First-principles data

Ti2Rh3Ga (space group P-3m1, no. 164) was studied in r²SCAN, where its dip position in the reflection spectrum equals 650 nm and its reflectance at the dip equals 45 %.
Within r²SCAN, Sr5CaZn6 (space group Cmmm) is found to have a dip position in the reflection spectrum of 690 nm and a reflectance at the dip of 56 %.
ScCoCuIn (space group F-43m) was studied in r²SCAN, where its dip position in the reflection spectrum equals 400 nm and its reflectance at the dip equals 36 %.
La3IrIn3Ge2 (space group P-62m, no. 189) was studied in r²SCAN, where its dip position in the reflection spectrum equals 580 nm and its reflectance at the dip equals 48 %.
BaSr3Al8 (space group P3m1, no. 156) was studied in r²SCAN, where its dip position in the reflection spectrum equals 540 nm and its reflectance at the dip equals 55 %.
Cu2ZnMnS4 (space group I-42m) was studied in r²SCAN, where its dip position in the reflection spectrum equals 670 nm and its reflectance at the dip equals 2 %.
Within r²SCAN, ScMg3Zn4 (space group I4/mmm, no. 139) is found to have a dip position in the reflection spectrum of 430 nm and a reflectance at the dip of 59 %.
Within r²SCAN, CrMnFeSb (space group F-43m) is found to have a dip position in the reflection spectrum of 540 nm and a reflectance at the dip of 42 %.
Within r2SCAN+rVV10, SrScSb (space group P4/nmm, no. 129) is found to have a dip position in the reflection spectrum of 620 nm and a reflectance at the dip of 25 %.
RhPb2 (space group I4/mcm) was studied in r²SCAN, where its dip position in the reflection spectrum equals 390 nm and its reflectance at the dip equals 54 %.
Within r²SCAN, Ti2VGaC (space group P4/mmm, no. 123) is found to have a dip position in the reflection spectrum of 600 nm and a reflectance at the dip of 47 %.
AgPd5Se8 (space group F-43m, no. 216) was studied in r²SCAN, where its dip position in the reflection spectrum equals 500 nm and its reflectance at the dip equals 48 %.